Simulation summary

## CaYCu2Ga4 (110) surface [Amm2], 8.9 Å thick film
r²SCAN+SOC results
computed band-gap energy: 0.00 eV

## Bi2Al4O9 [Pbam], Zn substituting for Bi, 1 in 4
WC results
remark: doubtful: it includes the strain energy of another functional's geometry
ΔE_sub: 1.68 eV

## TiNb4C4 [I4/m], (001) surface, 6.7 Å film
DFT (PBEsol) results
remark: doubtful
N(E) within ~0.2 eV of EF: 0.394 states/eV per atom

## FeAl6 [Cmcm], Ge substituting for Al (site 2 of 3), 1 in 24
optB88-vdW results
N(E) within ~0.4 eV of EF: 0.355 states/eV per atom

## Nb4Cu8Al3Ga [I4/mmm]
PET-OMAD-S (machine-learned potential) results
formation energy: -0.10 eV atom⁻¹

## CuBS2 [I-42d], Co incorporated on the Cu sublattice, 1 of 8 replaced
r2SCAN meta-GGA results
remark: doubtful: the run may have ended in a false, metastable or unconverged electronic or spin state
ΔE_sub: 0.79 eV

## AgInSTe [Cc]
DFT (PBEsol) results
computed band-gap energy: 0.16 eV

## W2Mo3S9Se [Cm], sheet, 2 layers
rVV10 results
cleavage energy Ecl: 0.48 J/m^2